Computed values

single interstitial Co atom in a-HfSiO4, q = 0, mean over supercells; PBEsol on r2SCAN geometries (remark: not checked against measurements; a learned potential made the glass; charge or spin leaves the guest in some cells; an electronic state is unsure); migration barrier over 10 Å from the lowest-energy site 1.59 eV
an extra Li atom in amorphous InGaZnO4, charge +1, mean over cells; PBEsol on r2SCAN geometries (remark: not checked against measurements; a learned potential made the glass); migration barrier over 10 Å from the lowest-energy site 1.45 eV
single interstitial Ru atom in a-La2O3, q = +2, mean over supercells; HSE06 on r2SCAN geometries (remark: not checked against measurements; a learned potential made the glass; a lower path may be missing; a saddle is unconfirmed; may be too low, as a lower state was found); migration barrier over 10 Å from the lowest-energy site 5.53 eV
indium interstitial in amorphous SiOCN with 11% hydrogen, q = +1, mean over supercells; HSE06 on r2SCAN geometries (remark: not checked against measurements; the glass is a bond-switching model); migration barrier over 10 Å from the lowest-energy site 1.22 eV
one additional Mo atom in an amorphous borosilicate network with four B atoms per 15 Si atoms, q = +1, mean over supercells; HSE06 on r2SCAN geometries (remark: not checked against measurements; the glass is a bond-switching model); migration barrier over 10 Å from the lowest-energy site 0.61 eV
interstitial La atom in organosilicate glass (SiCOH) with CH3:Si = 1:1, q = +1, mean over supercells; r2SCAN+rVV10 on r2SCAN geometries (remark: not checked against measurements; the glass is a bond-switching model; charge or spin leaves the guest in some cells; a saddle is unconfirmed; a lower path may be missing); migration barrier over 10 Å from the lowest-energy site 3.72 eV
excess Li atom dissolved in OSG (SiCOH) with 1 methyl : 3 Si, q = +1, mean over supercells; HSE06 on r2SCAN geometries (remark: not checked against measurements; the glass is a bond-switching model); migration barrier over 10 Å from the lowest-energy site 0.76 eV
an extra Ga atom in hydrogenated amorphous silicon, with 10% H, charge +1, mean over cells; PBEsol on r2SCAN geometries (remark: not checked against measurements; a learned potential made the glass; a saddle is unconfirmed; may be too low, as a lower state was found); migration barrier over 10 Å from the lowest-energy site 1.82 eV
single interstitial Cu atom in a-GeSe, q = 0, mean over supercells; r2SCAN (remark: not checked against measurements; a learned potential made the glass; charge or spin leaves the guest in some cells; an electronic state is unsure); migration barrier over 10 Å from the lowest-energy site 0.89 eV
copper interstitial in hydrogenated silicon nitride glass (SiN:H), 20 at.% hydrogen, q = 0, mean over supercells; DD-PBE0 on r2SCAN geometries (remark: not checked against measurements; the glass is a bond-switching model; charge or spin leaves the guest in some cells; the guest binds to a flaw of the glass in some cells); migration barrier over 10 Å from the lowest-energy site 1.45 eV
single interstitial K atom in a-WO3, q = +1, mean over supercells; r2SCAN (remark: not checked against measurements; a learned potential made the glass); migration barrier over 10 Å from the lowest-energy site 0.67 eV